DFT results

Compound & System & Functional & Remark & Minimum pseudocubic lattice parameter [Å] & b$_{pc}$ (a$_{pc}$ ≤ b$_{pc}$ ≤ c$_{pc}$) [Å] & Longest pseudocubic axis [Å] \\
\hline
monoclinic (P21/c) ZrO2 with Mg on 3.12% of the cation sites and Ta on 6.25% of the cation sites & stress-free, one quasi-random Zr29Ta2MgO64 cell & LDA & not checked against measurements & 5.069 & 5.165 & 5.231 \\
yttrium-doped HfO$_{2}$, antipolar orthorhombic phase (Pbca), 6.25% of cation sites doped, 1.56% of oxygen sites vacant as compensation & clamped to the polar phase's (001) plane at +1% biaxial strain, in its own lowest orientation, one quasi-random Hf30Y2O63 cell & r²SCAN & not checked against measurements & 5.005 & 5.096 & 5.313 \\
polar orthorhombic (Pca21) ZrO2 with Ce on 6.25% of the cation sites & clamped to the polar phase's (111) plane at +1% biaxial strain, in its own lowest orientation, one quasi-random Zr30Ce2O64 cell & r²SCAN & not checked against measurements & 5.122 & 5.143 & 5.327 \\
P21/c-phase Hf$_{0.5}$Zr$_{0.5}$O$_{2}$ with 3.12% of cation sites Al, 3.12% of cation sites Gd and 1.56% of O sites vacant to compensate charge & stress-free, one quasi-random Hf15Zr15AlGdO63 cell & HSE06 & not checked against measurements & 5.150 & 5.186 & 5.300 \\
La-V co-doped m-HfO$_{2}$ (P21/c), 9.38 cat% La and 9.38 cat% V & stress-free, one quasi-random Hf26La3V3O64 cell & GGA-PBEsol & not checked against measurements & 5.124 & 5.179 & 5.351 \\
antipolar orthorhombic (Pbca) Hf0.5Zr0.5O2 with Ce on 12.5% of the cation sites & clamped to the polar phase's (001) plane at -2% biaxial strain, in its own lowest orientation, one quasi-random Hf14Zr14Ce4O64 cell & r²SCAN & not checked against measurements & 5.003 & 5.199 & 5.300 \\
lanthanum-doped HfO$_{2}$, antipolar orthorhombic phase (Pbca), 6.25% of cation sites doped, 1.56% of oxygen sites vacant as compensation & clamped to the polar phase's (111) plane at +1% biaxial strain, in its own lowest orientation, one quasi-random Hf30La2O63 cell & GGA-PBEsol & not checked against measurements & 5.045 & 5.103 & 5.268 \\
orthorhombic Pbcn Hf$_{0.5}$Zr$_{0.5}$O$_{2}$ & clamped to the polar phase's (011) plane at +2% biaxial strain, in its own lowest orientation, one quasi-random Hf16Zr16O64 cell & LDA & not checked against measurements & 4.842 & 5.302 & 5.532 \\